First-principles data

DFT-HSE06 predicts that Fe3O2(BO3) (P2/m) has a calculated least direct gap of 1.07 eV.

DFT-r2SCAN gives Pt4MgY2Ge3 (P-4m2) a field gradient Vzz (Y) of 4.37 ×10²¹ V/m², a field gradient's asymmetry (Y) of 0.55, a field gradient Vzz (Mg) of -0.86 ×10²¹ V/m², a field gradient's asymmetry (Mg) of 0.00, a quadrupole coupling size (Mg) of 4.12 MHz and a highest NQR line (Mg) of 1.24 MHz.

DFT-r2SCAN gives BiBaAtO6 (P312) a distance to the next valence band of 0.95 eV.

r2SCAN shifted to the HSE06 gap predicts that Li5PS4F2 (Amm2) has a refractive index at 589 nm (along a) of 2.10, a refractive index at 589 nm (along b) of 2.10 and a refractive index at 589 nm (along c) of 2.09.

DFT-r2SCAN gives In5CoSm (P4/mmm) a mean Bader basin volume (Sm) of 19.7 Å³, a mean Bader basin volume (Co) of 15.9 Å³ and a mean Bader basin volume (In) of 24.2 Å³.

r2SCAN+rVV10 predicts that the Mössbauer signal from 119Sn nuclei in SnAg4Ba2Sb3 (P-4m2) has an isomer shift against CaSnO3 or SnO2 (Sn) of 2.51 mm/s, a quadrupole splitting (Sn) of 2.23 mm/s, a field gradient Vzz (Sn) of -26.9 ×10²¹ V/m² and a field gradient's asymmetry (Sn) of 0.00.

r2SCAN shifted to the HSE06 gap gives Al2MnSe2S2 (C2) an onset of direct absorption at 1 per μm of 3.76 eV, a calculated onset above band gap of 0.21 eV, an onset of direct absorption at 10 per μm of 4.19 eV, a direct absorption at 589 nm of 0.00 per μm and an efficiency of an ideal solar cell 0.5 μm thick by direct absorption of 0.4 %.

DFT-r2SCAN predicts that Ga2ZnBa (R-3m) has a colour CIELAB (L*) of 76, a colour CIELAB (a*) of -1, a colour CIELAB (b*) of 1 and a colour CIELAB (C*) of 1.